| Compound | Space group | Theory | Remark | Mixing enthalpy with respect to P4/mmm YZnIn2 and P4/mmm YCdIn2 [meV per atom] |
|---|---|---|---|---|
| Y3ZnCd2In6 | C2/m, #12 | DFT-LDA | doubtful: it includes the strain energy of another functional's geometry | 3.054 |